Formula; Symmetry; Method; Remark; Energy per atom referenced to the Immm structure [meV per atom]
intermetallic Cu3ZnAl2; Imma, #74; LDA; doubtful: it includes the strain energy of another functional's geometry; 0.33
potassium palladium sulfide (K2PdS2); Pbam, #55; rSCAN; doubtful: it includes the strain energy of another functional's geometry; 23.71
Cu4Al3; C2/m; optPBE-vdW; doubtful: it includes the strain energy of another functional's geometry; 14.89